With DFT-PBEsol, we obtain for potassium hexachlorotungstate(IV) (Fm-3m) a formation enthalpy of -1.37 eV/atom. In the lab, it shows a formation enthalpy of -1380 kJ/mol (single crystal, 298 K).
With DFT-r2SCAN, we obtain for Mg3LiAu2 (P-3m1) (remark: doubtful: it includes the strain energy of another functional's geometry) a formation enthalpy of -0.56 eV/atom.
With SevenNet-0 (machine-learned potential), we obtain for pyrite-type palladium diantimonide a formation enthalpy of -0.35 eV/atom.
With PW91, we obtain for Cu3Ga (P63/mmc) a formation enthalpy of -0.09 eV/atom.
With PET-OMat-S (machine-learned potential), we obtain for OsSbSe (P21/c) a formation enthalpy of -0.18 eV/atom.
With PET-OMat-S (machine-learned potential), we obtain for CdHgSe2 (P3m1) a formation enthalpy of -0.41 eV/atom.
Calculations on CsRbAg2F6 (I422) with DFT-PBEsol yield a formation enthalpy of -1.86 eV/atom.
Calculations on SnSi3CGe3 (Pm) with DFT (LDA) yield a formation enthalpy of 0.34 eV/atom.
Calculations on Zn3InSe3S (P4/mmm) with DFT-r2SCAN yield a formation enthalpy of -0.56 eV/atom.
Calculations on CSi2 (C2/m) with PET-OMAD-S (machine-learned potential) yield a formation enthalpy of 0.19 eV/atom.
With DFT-r2SCAN, we obtain for AlIn2GaAs2P2 (Cmm2) a formation enthalpy of -0.46 eV/atom.
With PBE+D3, we obtain for a sheet of 4H-SnS2 (P63mc) (1 layer) (remark: doubtful: it includes the strain energy of another functional's geometry) a formation enthalpy of -0.32 eV/atom.
Calculations on CdCoSn2O6 (R3) with DFT-PBEsol yield a formation enthalpy of -1.35 eV/atom.
Calculations on Hf3ZrTi2N6 (C2/m) with DFT-PBEsol yield a formation enthalpy of -1.94 eV/atom.
With DFT-PBEsol, we obtain for Fe2Mn (P-3m1) (remark: not the ground state) a formation enthalpy of 0.03 eV/atom.
Calculations on YSc2In2N5 (C2/m) with DFT-PBEsol yield a formation enthalpy of -1.09 eV/atom.
With PET-OMat-S (machine-learned potential), we obtain for Pt9GaSn2 (P-3m1) a formation enthalpy of -0.40 eV/atom.
With DFT-PBEsol, we obtain for Sr2CaMgC4O12 (Pm) (remark: doubtful: it includes the strain energy of another functional's geometry) a formation enthalpy of -2.28 eV/atom.
With PET-MAD-S 1.6 (machine-learned potential), we obtain for iridium ditelluride (P-3m1) a formation enthalpy of -0.31 eV/atom.
Calculations on 3R-tungsten disulfide with r2SCAN+rVV10 (remark: doubtful: it includes the strain energy of another functional's geometry) yield a formation enthalpy of -0.97 eV/atom. When WS2 (C7, P63/mmc) is measured, the formation enthalpy is -259.4 kJ/mol (298.15 K).
With PBE+D3(BJ), we obtain for a freestanding sheet of MnBiInTe4 (R3m) (1-layer slab) a formation enthalpy of -0.14 eV/atom.
Calculations on a sheet of HfZrS2Se2 (Cm) (1 layer) with LAK (remark: doubtful: it includes the strain energy of another functional's geometry) yield a formation enthalpy of -1.62 eV/atom.
With DFT (LDA), we obtain for PtPdSn8 (C222) (remark: doubtful: it includes the strain energy of another functional's geometry) a formation enthalpy of -0.29 eV/atom.
Calculations on α-MoB2 (P6/mmm) with SevenNet-0 (machine-learned potential) yield a formation enthalpy of -0.37 eV/atom. When MoB2 (P6/mmm) is measured, the formation enthalpy is -96.3 kJ/mol (hexagonal, 298 K).
With revPBE, we obtain for Ca3ZnF8 (Pm-3m) a formation enthalpy of -3.65 eV/atom.
Calculations on Nb3Co8Al (C2/m) with MACE-MPA-0 (machine-learned potential) yield a formation enthalpy of -0.20 eV/atom.
With DFT-r2SCAN, we obtain for Ca4Te3Se (Pm-3m) (remark: doubtful: it includes the strain energy of another functional's geometry) a formation enthalpy of -1.97 eV/atom.
Calculations on a freestanding sheet of InGa3Se4 (Cm) (1-layer slab) with PET-OMat-S+D3(BJ) (machine-learned potential) yield a formation enthalpy of -0.47 eV/atom.
With MACE-MPA-0 (machine-learned potential), we obtain for W2MoSi6 (Fmmm) a formation enthalpy of -0.41 eV/atom.
Calculations on zinc-blende InP (F-43m) with DFT-PBE (remark: doubtful: it includes the strain energy of another functional's geometry) yield a formation enthalpy of -0.22 eV/atom. In the lab, it shows a formation enthalpy of -88.7 kJ/mol, or -0.46 eV/atom (298 K).
With DFT-PBEsol, we obtain for hexagonal germanium dioxide a formation enthalpy of -1.63 eV/atom. As measured, it has a formation enthalpy of -131.7 kcal/mol, or -1.904 eV/atom (quartz type).
With PET-MAD-S 1.6+D3(BJ) (machine-learned potential), we obtain for a freestanding sheet of Re3Se4Cl (P-1) (1-layer slab) a formation enthalpy of -0.51 eV/atom.